First-principles data

surface reaction Ni(CH3CH(CH3)NC(CH3)NC(CH3)CH3)(ads) → Ni(ads) + CH3CH(CH3)NC(CH3)NC(CH3)CH3(ads) on Ni2Al3(10-11) (Al termination)
functional: harmonic transition-state theory on rev-vdW-DF2
remark: this method missed its lab check on barriers; the barrier may be far too high, as the top wasn't joined to the reactant; no saddle, as the path falls straight to the products
log10 k_fwd (s⁻¹) at 200 °C: 9.3
log10 k_fwd (s⁻¹) at 300 °C: 9.8
log10 k_fwd (s⁻¹) at 400 °C: 10.1
lg(k_rev/s⁻¹) at 300 °C, site-normalised, unit coverages: 9.1

Pt(111) without adsorbates, one impact of a neutral 4 eV Xe atom, incident at 45° from the normal, on a line that passes 1.61 Å from Pt at the top and 0.84 Å from Pt at the top, slab at 0 K, depths below the host's highest atom, negative above it
functional: r2SCAN molecular dynamics
remark: one trajectory, not a mean
potential energy change at 142.4 fs: 1.30 eV
potential energy change at 178.4 fs: 0.95 eV
potential energy change at 244.4 fs: 0.69 eV
potential energy change at 304.4 fs: 0.51 eV
potential energy change at 334.4 fs: 0.47 eV
potential energy change at 394.4 fs: 0.52 eV

Ag atom dissolved interstitially in amorphous Ni50Zr50, relaxed from the largest voids, mean over sites
functional: PBEsol on r2SCAN geometries
remark: the same calculation in r2SCAN missed its lab check; a learned potential made the glass; single hops understate the barrier to diffusion
lowest hopping barrier (single jump): 1.26 eV

uncovered (0001) face of ruthenium, band of the antisymmetric N-C stretch of CH3 bonded to N (the highest in wavenumber of 3 such; one mode per cell) at the reacting site after the step Ti(NMe2)4 → Ti(NMe2)3* + NMe2*, 1.0 nm² cell
functional: r2SCAN+rVV10
remark: the product may have lower forms
average bond length for the stretching mode: 1.444 Å
longitudinal interatomic force constant (Cartesian IFC) of the bond: 20.3 eV/Å²

the reaction CH3C* → CH3* + C* on Al-terminated D023-ZrAl3(110)
functional: optB88-vdW//rev-vdW-DF2
remark: not checked against measurements
reaction energy at infinite separation of the adsorbed species: 0.22 eV

AlN, Ca-Ca pair (Ca(Al)–Ca(Al)), in its lowest form at each charge
functional: hybrid DFT (HSE06)
remark: not checked against measurements
CTL (0/-1) referenced to the valence band edge, cell volume changed hydrostatically by -1.5%: 1.002 eV
CTL (0/-1) referenced to the valence band edge, cell volume changed hydrostatically by +1.5%: 0.972 eV
CTL (0/-1) referenced to the valence band edge, -2% in-plane biaxial strain on (001): 1.212 eV
CTL (0/-1) referenced to the valence band edge, +2% in-plane biaxial strain on (001): 0.730 eV
defect level E(0/-1) − E_v in the most stable orientation, uniaxially stressed along [100] to -1% strain: 1.040 eV
defect level E(0/-1) − E_v in the most stable orientation, uniaxially stressed along [100] to +1% strain: 0.941 eV

a-GaZnO (Ga:Zn = 1:1), Ga atom (bonded to 4 O; 3.74 Å from the defect) at an O vacancy holding two H (charge 0; as two H on metals; the missing O was bonded to 1 Ga and 2 Zn; nearest metals Ga at 1.8 Å, Zn at 2.0 Å, Zn at 2.1 Å, Zn at 2.8 Å and Zn at 3.7 Å)
functional: HSE06 on r2SCAN geometries
remark: such values missed their lab check; a learned potential made the glass
C_Q(⁷¹Ga): 14.5 MHz

an adlayer of BH on Ir(100), 1.19 nm² cell
functional: rev-vdW-DF2
remark: at best metastable in rev-vdW-DF2
work function Φ at 23.5 nm⁻²: 4.33 eV
adsorbate Bader charge, averaged over the adlayer, at 23.5 adsorbates/nm²: 0.18 e

gaseous PbMe, name: methyllead
functional: binary-encounter-Bethe (BEB) theory on G0W0 levels//ωB97X-D3(BJ)
remark: this method missed its lab check; too low, as an outer core shell is left out
maximum total EI cross section: 8.84 Å²

tetragonal PbTiO3 (P4mm), Ir on Ti's site
functional: DD-RSH-CAM
nearest-neighbour Ir–O distance, charge state -1: 2.01 Å
Δr(Ir) from the lattice site, q = -1: 0.37 Å
nearest-neighbour Ir–O distance, charge state -2: 2.04 Å
Δr(Ir) from the lattice site, q = -2: 0.22 Å
nearest-neighbour Ir–O distance, charge state -3: 2.03 Å
Δr(Ir) from the lattice site, q = -3: 0.28 Å

monoclinic HfO2, Ta-S pair (Ta(Hf)–S(O)), charge 0, spin 1/2, on the O site with 3 Hf at a mean 2.08 Å, about C1 symmetry, nucleus: S with 1 Ta at 2.32 Å, 2 Hf at 2.38 to 2.53 Å and 1 O at 2.66 Å, part of the defect, 2.32 Å from the atom with the most spin
functional: hybrid DFT (HSE06)
remark: the isotropic part lacks core polarization
isotropic component of the sulfur-33 hyperfine interaction: -7.76 MHz
³³S axial hyperfine coupling constant b (where A∥ = a + 2b): 1.26 MHz

unpassivated Cu(111) surface, reaction CCTBA → CO* + C11H10Co2O5* (dissociative adsorption), 0.88 nm² cell
functional: rev-vdW-DF2//r2SCAN+rVV10
remark: not checked against measurements; a bond of the adsorbed molecule has already changed
E_ads of the unreacted molecule (negative = bound): -0.60 eV